Calculated properties

RbBF4 [F-43m]
functional: DFT (PBE)
density: 2.34 g/cm³
energy above competing phases: 75 meV/atom
cohesive energy: 4.90 eV/atom

KBe2H5 [C2/c]
functional: HSE06 hybrid DFT
volume: 11.2 Å³ per atom

KZnAs [P63/mmc]
functional: r2SCAN meta-GGA
shear modulus: 26 GPa
Young's modulus: 64 GPa

ZnRh₂Co [Fm3̄m, no. 225]
functional: r2SCAN meta-GGA
largest atomic moment: 2.44 μB
magnetisation: 0.85 T
size of the spin polarisation at Fermi level: 81 %
lead of parallel spins over the best other order: 66 meV per magnetic atom